BEEF-vdW on rev-vdW-DF2 geometries gives an ordered monolayer of the amine C4H11N (R-NH2 → RNH2*, R = butyl) on clean monoclinic HfO2(-111) (remark: not checked against measurements; a small difference, which magnifies errors) a reaction energy per additional molecule as coverage goes from 2.29 to 4.58 nm⁻² (negative if favourable) of -0.7 eV.